At the r²SCAN+rVV10 level, La4Mg3Sn [R-3m] shows a magnetization M of 0.00 μB/atom.

According to r²SCAN+rVV10, the (0001) surface of Ca3SnSe4 [R-3m] has an ionisation potential from a semi-local functional of 4.52 eV and an electron affinity E_ea calculated with a semilocal XC functional of 2.71 eV.

At the r2SCAN level, GdRh2Zn [P4/mmm] shows an atomic volume of 16.5 Å³/atom.

At the r2SCAN level, KGd2CuS4 [Cmcm] shows an atomic volume of 23.3 Å³/atom.

According to r2SCAN, the (112) surface of Sr4Hf3SnO12 [P-1] (remark: perhaps lowered by a distortion) has a γ_surf of 1.43 J/m2.

At the r2SCAN level, Ruddlesden–Popper Ba3Zr2O7 shows a calculated band-gap energy of 3.72 eV.

At the r2SCAN level, CsSn4S8 [R-3m] shows a crystal density of 3.40 g cm⁻³, a decomposition energy ΔE_d (compound minus competing phases) of 1 meV/atom, an atomization energy per atom of 3.52 eV/atom and a DOS at E_F of 0.24 per eV per atom.

At the G0W0 with spin-orbit coupling level, Mg4CdTe5 [I-4] shows a calculated band-gap energy of 3.37 eV.